Computed values

| Compound | Symmetry | Method | Result |
|---|---|---|---|
| NdPdTl | P-62m | r²SCAN | unscreened Drude plasma energy 3.37 eV; smallest principal value of unscreened ħω_p 2.83 eV; lowest plasmon energy ħω_pl 11.17 eV; solar absorptance of an opaque sample 44 %; T_vis of a 10 nm film 26 %; spectral width of the indefinite-permittivity range 0.00 eV |
| Cs3Zn2CoF9 | R-3m | r²SCAN+U shifted to the HSE06 gap | direct-transition absorption onset at α = 1 × 10⁴ cm⁻¹ 6.36 eV; calculated energy difference ΔE (absorption onset minus band gap) 1.68 eV; direct-transition absorption onset at α = 10 × 10⁴ cm⁻¹ 7.93 eV; α_direct at λ = 589 nm 0.00 per μm; photovoltaic efficiency limit of a 0.5 μm film from direct optical transitions 0.0 % |
| Al24Pt9Sc4 | P-1 | r²SCAN | shortest Pt–Al distance 2.46 Å; shortest Sc–Al distance 2.99 Å |
| CsFeO2 | Fd-3m | r²SCAN+U | band gap pressure coefficient 17.0 meV/GPa; calculated band gap volume deformation potential -1.40 eV; calculated logarithmic volume derivative of the minimum direct bandgap -1.41 eV; normalized volume derivative of the magnetic moment, (V/M)(dM/dV) 0.18; bulk modulus of elasticity 82.2 GPa |
| Co3Ir3Nb2 | Pmmm | r²SCAN | mean atoms-in-molecules (AIM) basin volume for Nb 11.6 Å³; mean atoms-in-molecules (AIM) basin volume for Co 11.1 Å³; mean atoms-in-molecules (AIM) basin volume for Ir 17.4 Å³ |
| OSiSr3 | Imma | r²SCAN+rVV10 | enthalpy of formation -1.53 eV per atom |
| Sr3Ga2Ge4 | C2/m | r²SCAN | electric field gradient (EFG) Vzz at gallium nuclei 5.73 ×10²¹ V/m²; quadrupole asymmetry parameter for gallium 0.89; Ga quadrupolar coupling magnitude 23.7 MHz; highest nuclear quadrupole resonance frequency of gallium 13.3 MHz |
| CuO5RhSr2 | Cmc21 | r²SCAN | enthalpy of formation -1.82 eV per atom |
| Cm4SiS3 | I4/mmm | r²SCAN | size of the spin moment μS per curium atom with spin-orbit interaction included 6.56 μB |
| RhSnU | P-62m | r²SCAN | U-6d N(EF) per eV per U atom 0.29; U-5f N(EF) per eV per U atom 1.69; Rh-4d N(EF) per eV per Rh atom 0.22; Sn-5s N(EF) per eV per Sn atom 0.014; Sn-5p N(EF) per eV per Sn atom 0.20 |
| Pd2SbSn4 | R-3m | r²SCAN | imaginary dielectric function ε2 (interband only) at 3 eV 8.0; imaginary dielectric function ε2 (interband only) at 5 eV 6.1 |
| Ag2CuO6Se2 | C2/m | r²SCAN+rVV10 | B/G 3.22; longitudinal elastic wave velocity (vl) 3.32 km s⁻¹; shear wave velocity 1.55 km s⁻¹; mean sound speed 1.75 km s⁻¹; Debye characteristic temperature 213 K; minimum lattice thermal conductivity κ_min 0.60 W/(m·K) |
| Ga2S3TeZn | P1 | r²SCAN shifted to the HSE06 gap | index of refraction at 45° to the a-axis for a wavelength of 589 nm 2.65; refractive index n at 54° from [010] (λ = 589 nm) 2.66; refractive index at 49° from [001] at a wavelength of 589 nm 2.70 |
| AgAuBr2Cl4Cs2 | I4/mmm | r²SCAN+rVV10 | energy separation ΔE to the next valence band 0.85 eV |
| Y2CrO5 | Pnma | r²SCAN+U | occupation n_4d per Y atom 1.1; centre of gravity of the occupied Y 4d states with respect to the top of the valence band -3.98 eV; occupation n_3d per Cr atom 4.0; centre of gravity of the occupied Cr 3d states with respect to the top of the valence band -3.72 eV; occupation n_2p per O atom 4.9; centre of gravity of the occupied O 2p states with respect to the top of the valence band -3.56 eV |
| Ga4Ir5Ni | P4/mmm | r²SCAN | enthalpy of formation -0.34 eV per atom |
| ordered Ta0.5Nb0.5Al3 | P4/mmm | r²SCAN | electric field gradient (EFG) Vzz at tantalum nuclei -23.0 ×10²¹ V/m²; quadrupole asymmetry parameter for tantalum 0.00; Ta quadrupolar coupling magnitude 1760 MHz; highest nuclear quadrupole resonance frequency of tantalum 377 MHz; electric field gradient (EFG) Vzz at niobium nuclei -8.76 ×10²¹ V/m²; quadrupole asymmetry parameter for niobium 0.00 |
| Ga6Sn | P4/nbm | r²SCAN | unscreened Drude plasma energy 6.30 eV; smallest principal value of unscreened ħω_p 6.18 eV; lowest plasmon energy ħω_pl 13.73 eV; −Re(ε)/Im(ε) at a wavelength of 633 nm 1.6; solar absorptance of an opaque sample 14 %; T_vis of a 10 nm film 8 % |
| AgBaO2 | Cmcm | r²SCAN | imaginary dielectric function ε2 (interband only) at 0.5 eV 0.25; imaginary dielectric function ε2 (interband only) at 0.75 eV 0.00; imaginary dielectric function ε2 (interband only) at 1 eV 0.00; imaginary dielectric function ε2 (interband only) at 1.25 eV 0.00; imaginary dielectric function ε2 (interband only) at 1.5 eV 0.04; imaginary dielectric function ε2 (interband only) at 2 eV 0.88 |
| CoSe4Ta | Pmn21 | r²SCAN+rVV10 | ωp 0.48 eV; root-mean-square Fermi velocity 1.51 ×10⁵ m/s; ρλ 359 ×10⁻¹⁶ Ω m²; lowest plasma frequency ωp 0.18 eV; highest plasma frequency ωp in any direction 0.74 eV; ρλ product along the best axis 165 ×10⁻¹⁶ Ω m² |
| AuGa | Pnma | r²SCAN | ⟨q_Bader⟩(Au) -0.66 e; ⟨q_Bader⟩(Ga) 0.66 e |
| CaF6Hf | Cmme | r²SCAN | atomisation energy per atom including spin-orbit effects 5.82 eV per atom |
| C16H19BrN2O2 | P21 | r²SCAN+rVV10 | mean atoms-in-molecules (AIM) basin volume for C 8.9 Å³; mean atoms-in-molecules (AIM) basin volume for H 6.5 Å³; mean atoms-in-molecules (AIM) basin volume for O 18.0 Å³; mean atoms-in-molecules (AIM) basin volume for N 9.9 Å³; mean atoms-in-molecules (AIM) basin volume for Br 35.9 Å³ |
| F3Gd2N | Ibam | r²SCAN shifted to the HSE06 gap | direct-transition absorption onset at α = 1 × 10⁴ cm⁻¹ 4.66 eV; calculated energy difference ΔE (absorption onset minus band gap) 0.62 eV; direct-transition absorption onset at α = 10 × 10⁴ cm⁻¹ 4.83 eV; α_direct at λ = 589 nm 0.00 per μm; photovoltaic efficiency limit of a 0.5 μm film from direct optical transitions 0.0 % |
| NScSnTi | P-3m1 | HSE06 | calculated electronic band gap 0.00 eV |
| HfO7Si2Sr | P21/c | HSE06 | calculated lowest direct bandgap 6.85 eV; calculated band gap with SOC 6.85 eV; calculated Eg^dir (with SOC) 6.85 eV |
| AsAuSc4Se2 | P2/m | r²SCAN | ωp 2.80 eV; root-mean-square Fermi velocity 3.34 ×10⁵ m/s; ρλ 22.2 ×10⁻¹⁶ Ω m²; lowest plasma frequency ωp 2.68 eV; highest plasma frequency ωp in any direction 2.88 eV; ρλ product along the best axis 21.2 ×10⁻¹⁶ Ω m² |
| Cl3KLiTl | P21/m | r²SCAN+rVV10 | me*[010] 0.78 m_e; me* along a 1.0 m_e; conduction-band effective mass along c 17 m_e |
| Fe2K4O5 | P21/c | r²SCAN+U shifted to the HSE06 gap | refractive index at 589 nm nearly normal to the ab plane 1.79; index of refraction at 3° to the a-axis for a wavelength of 589 nm 1.83; RI at 589 nm (along b) 1.84 |
| GaLaPd2 | Pnma | r²SCAN | electric field gradient (EFG) Vzz at lanthanum nuclei 5.99 ×10²¹ V/m²; quadrupole asymmetry parameter for lanthanum 0.42; La quadrupolar coupling magnitude 29.8 MHz; highest nuclear quadrupole resonance frequency of lanthanum 6.27 MHz; electric field gradient (EFG) Vzz at palladium nuclei -8.38 ×10²¹ V/m²; quadrupole asymmetry parameter for palladium 0.92 |
| La2Se4SrY | P2/m | r²SCAN+rVV10 | unscreened Drude plasma energy 4.20 eV; smallest principal value of unscreened ħω_p 4.04 eV; lowest plasmon energy ħω_pl 11.43 eV; −Re(ε)/Im(ε) at a wavelength of 633 nm 0.19; solar absorptance of an opaque sample 48 %; T_vis of a 10 nm film 76 % |
| La3O6Sn | Cmc21 | r²SCAN | ⟨q_Bader⟩(La) 2.13 e; ⟨q_Bader⟩(Sn) 1.78 e; ⟨q_Bader⟩(O) -1.36 e |